Calculated properties

crystal  symmetry  case  theory  remark  electron band mass [m_e]
ordered Cd1.5Mg0.5SnO4  Pm, monoclinic  -  PBE  -  0.18
ordered Sn0.5Ge0.5Bi2Te4  -  free-standing 2D crystal  GLLB-SC  -  0.12
CsO3Br  R3m, rhombohedral  -  r2SCAN  -  0.91
ordered Cd0.5Zn0.5S  Cm, monoclinic  -0.5% uniaxial strain along [001]  PBEsol  -  0.14
KLaSn2O6  I-42m, tetragonal  -  PBEsol  -  0.32
ordered Sc0.5Al0.5N  C2/m, monoclinic  +1.6% biaxial strain in the (010) plane  vdW-DF-cx  -  0.35
ScPb2SbO6  P4/mmm  -2% uniaxial strain along [110]  optB88-vdW  -  0.31
Cd6ZnS7  I-4m2, tetragonal  -2% biaxial strain in the (110) plane  PBE  -  0.15
Ta3VSe10  Amm2, orthorhombic  -  r2SCAN  doubtful  1.74
LaBiSc2O6  P-3m1, trigonal  -  r2SCAN  -  0.53
ordered InGa0.5Al0.5O3  R3, rhombohedral  at 4 GPa  RPBE  -  0.24
lutetium orthoniobate  P21, monoclinic  -  r2SCAN  -  1.82